Simulation summary

| crystal | symmetry | functional | calculated band gap [eV] |
|---|---|---|---|
| Au₂Ni₃Ti | Cmmm | HISS | 0.00 |